| Formula | Functional | Remark | Migration barrier of the Co interstitial or interstitialcy (along [10-1-1]) [eV] |
|---|---|---|---|
| boundary diffusion of Co in hcp Ru along the (10-12)[1-210] symmetric tilt boundary | GGA-PBEsol | the same calculation in r2SCAN missed its lab check; may depend on the cell's width | 2.88 |